Calculated properties

PdSe (P42/mbc), Cl on Se's site, site 8g at 0.4 0.9 0.25; r2SCAN with HSE06 band edges (remark: further charges may be stable); E(0/+) - E_VBM: 0.91 eV; donor ionization energy (0/+): 0.01 eV
orthorhombic ZrGeTe4 (Cmc2_1, #36), Sb substitutional on Te, 4a (0, 0.48, 0.47); r2SCAN+rVV10 with HSE06 band edges; acceptor ionization energy (−/0): 0.07 eV; E_CBM - E(−/0): 0.68 eV
Ga5As3S3 (Pmm2), Si on Ga's site, site 2g at 0 0.35 0.03; HSE06 (remark: further charges may be stable); E(−/+) - E_VBM: 1.68 eV; E_CBM - E(−/+): 0.03 eV
delafossite YCuO2 (R-3m), Dy on Y's site; HSE06 (remark: further charges may be stable; 4f levels left out); E(2−/0) - E_VBM: 3.54 eV; E_CBM - E(2−/0): 0.38 eV
orthorhombic BaAl4O7 (Pmn2_1, #31), O monovacancy, site multiplicity 4, Wyckoff letter b, coordinates 0.13, 0.73, 0.83; r2SCAN with HSE06 band edges (remark: further charges may be stable); E(0/2+) - E_VBM: 3.87 eV; E_CBM - E(0/2+): 2.19 eV
tetragonal Na5Pr4Si4O16F (I-4, #82), Zr substitutional on Pr; HSE06 (remark: 4f levels left out); E(0/+) - E_VBM: 5.21 eV; donor ionization energy (0/+): 1.03 eV
rhombohedral Y6SeO12 (R-3, #148), Y monovacancy; r2SCAN with HSE06 band edges; acceptor ionization energy (−/0): 1.60 eV; E_CBM - E(−/0): 2.31 eV; E(3−/2−) - E_VBM: 2.11 eV; E_CBM - E(3−/2−): 1.80 eV
tetragonal SnGeO4 (I4_1md, #109), N substitutional on O, site multiplicity 8, Wyckoff letter b, coordinates 0, 0.19, 0.73; r2SCAN with HSE06 band edges; E(0/+) - E_VBM: 0.15 eV; donor ionization energy (0/+): 2.91 eV; acceptor ionization energy (−/0): 2.29 eV; E_CBM - E(−/0): 0.77 eV
fluorite calcium fluoride, F monovacancy adjacent to a H interstitial defect; r2SCAN (remark: the atom fills the vacancy); E(0/2+) - E_VBM: 3.55 eV
monoclinic HfO2 (P21/c), Zr on Hf's site next to a vacancy of Hf; r2SCAN (remark: the host may rearrange around Zr_Hf–v_Hf(-1); Zr_Hf–v_Hf(-4) may not be converged); E(4−/−) - E_VBM: 1.22 eV
cubic yttrium oxide (Ia-3, #206), Ca substitutional on Y adjacent to a Hf substitutional on Y; PBE0 (remark: at or just beyond a band edge in HSE06); E(2−/−) - E_VBM: 6.16 eV; E_CBM - E(2−/−): 0.22 eV
Lu6Ge4O17 (P2/c), Zr on Lu's site, site 4g at 0.33 0.41 0.69; r2SCAN with HSE06 band edges; E(−/+) - E_VBM: 4.21 eV; E_CBM - E(−/+): 1.16 eV
h-BN (P63/mmc), Al on B's site next to a vacancy of B; HSE06 (remark: Al_B–v_B(0) has rearranged away from the named sites); acceptor ionization energy (−/0): 2.94 eV; E_CBM - E(−/0): 2.62 eV
monoclinic KZr(HPO4)(PO4) (P2/c, #13), O monovacancy, 4g site at (0.25, 0.29, 0.21); DD-RSH-CAM (remark: further charges may be stable); E(0/2+) - E_VBM: 5.20 eV; E_CBM - E(0/2+): 3.90 eV
CaAg2SiSe4 (I222), Sr on Ag's site; r2SCAN+rVV10 with HSE06 band edges (remark: further charges may be stable); E(0/+) - E_VBM: 0.79 eV; donor ionization energy (0/+): 0.01 eV
BaSn2O3 (C2/c), interstitial H; DD-RSH-CAM; E(−/+) - E_VBM: 1.70 eV; E_CBM - E(−/+): 0.41 eV
monoclinic Ba2ZnO3 (C2/c, #15), Cr substitutional on Zn; r2SCAN with HSE06 band edges; E(3+/4+) - E_VBM: 0.21 eV; E_CBM - E(3+/4+): 4.20 eV; E(2+/3+) - E_VBM: 0.93 eV; E_CBM - E(2+/3+): 3.48 eV; E(+/2+) - E_VBM: 2.62 eV; E_CBM - E(+/2+): 1.79 eV
β-Ga2O3 (C2/m), Ca on Ga's site; PBE0; E(0/+) - E_VBM: 0.83 eV; acceptor ionization energy (−/0): 1.15 eV
rhombohedral BiScTe3 (R3m, #160), Sn substitutional on Bi; HSE06; acceptor ionization energy (−/0): 0.00 eV; E_CBM - E(−/0): 1.29 eV
orthorhombic SrCa(CO3)2 (Pmc2_1, #26), La substitutional on Ca; DD-RSH-CAM (remark: further charges may be stable); E(−/+) - E_VBM: 7.23 eV; E_CBM - E(−/+): 2.22 eV
hexagonal La3BeAlS7 (P6_3, #173), Al antisite on the Be site; HSE06; E(0/+) - E_VBM: 2.96 eV; donor ionization energy (0/+): 0.05 eV
rhombohedral ZnAlAsS (R3m, #160), As antisite on the S site; r2SCAN with HSE06 band edges (remark: further charges may be stable); acceptor ionization energy (−/0): 0.31 eV; E_CBM - E(−/0): 1.96 eV
cubic SiAs4Se8 (F-43m, #216), Al substitutional on Si; r2SCAN+rVV10 with HSE06 band edges; acceptor ionization energy (−/0): 0.01 eV; E_CBM - E(−/0): 1.02 eV
tetragonal LiTlS (P4/nmm, #129), Tl antisite on the Li site; r2SCAN+rVV10 with HSE06 band edges; E(0/2+) - E_VBM: 1.07 eV; E_CBM - E(0/2+): 0.44 eV
CaSc2S4 (Pnma), Co on Sc's site, site 4c at 0.09 0.25 0.9; r2SCAN with HSE06 band edges; E(0/+) - E_VBM: 0.18 eV; donor ionization energy (0/+): 2.08 eV; acceptor ionization energy (−/0): 1.05 eV; E_CBM - E(−/0): 1.21 eV; E(2−/−) - E_VBM: 2.13 eV; E_CBM - E(2−/−): 0.13 eV
wakefieldite (yttrium orthovanadate), O monovacancy; DD-RSH-CAM (remark: further charges may be stable); E(+/2+) - E_VBM: 2.44 eV; E_CBM - E(+/2+): 3.88 eV; E(0/+) - E_VBM: 4.78 eV; donor ionization energy (0/+): 1.54 eV
tetragonal Hg3CdS4 (I-42m, #121), S antisite on the Cd site; DD-RSH-CAM (remark: further charges may be stable); E(0/+) - E_VBM: 0.81 eV; donor ionization energy (0/+): 0.18 eV
AgCuZnSnTe4 (I-4), N on Te's site; r2SCAN+rVV10 with HSE06 band edges; acceptor ionization energy (−/0): 0.06 eV; E_CBM - E(−/0): 0.38 eV
monoclinic K2ThSeS2 (C2/m, #12), K monovacancy, 2a (0, 0, 0); r2SCAN+rVV10 with HSE06 band edges (remark: further charges may be stable); acceptor ionization energy (−/0): 0.89 eV; E_CBM - E(−/0): 2.77 eV
bixbyite indium oxide, Ge substitutional on In adjacent to a F interstitial defect; PBE0 (remark: Ge_In–F_i can rearrange into a lower defect); E(0/+) - E_VBM: 1.07 eV
hexagonal Tb3CuSiSe7 (P6_3, #173), Zr substitutional on Tb; DD-RSH-CAM (remark: 4f levels left out); E(0/+) - E_VBM: 1.68 eV; donor ionization energy (0/+): 0.87 eV; acceptor ionization energy (−/0): 2.51 eV; E_CBM - E(−/0): 0.04 eV
tetragonal BeCdGe2P4 (I-4, #82), Li substitutional on Be; r2SCAN with HSE06 band edges; acceptor ionization energy (−/0): 0.04 eV; E_CBM - E(−/0): 1.68 eV